First-principles data

Compound	Space group	Case	Method	Result
PtAsP	P213	holes	HSE06+SOC	thermopower at 900 K for a doping level of 1e+18 cm⁻³ 657 μV/K; thermopower at 900 K for a doping level of 1e+19 cm⁻³ 471 μV/K; thermopower at 900 K for a doping level of 1e+20 cm⁻³ 278 μV/K; thermopower at 900 K for a doping level of 1e+21 cm⁻³ 112 μV/K
GaAl(PO4)2	C2	-	DFT (r2SCAN)	elastic stiffness constant C11 40.6 GPa; elastic stiffness constant C12 9.5 GPa; elastic stiffness constant C13 1.3 GPa; elastic stiffness constant C22 38.5 GPa; elastic stiffness constant C23 0.8 GPa; elastic stiffness constant C33 37.3 GPa